DFT results

Formula & Case & Theory & Remark & Isotropic Hf-177 hyperfine coupling of the atom with the most spin (charge state +1) [MHz] \\
\hline
an O vacancy near the interface of amorphous HfO2 on amorphous Al2O3 & 5.5 Å into the amorphous HfO2 from interface 1, at a site bonded to 3 Hf & HSE06 hybrid DFT & one site in one model; this method missed its lab check & 454.2 \\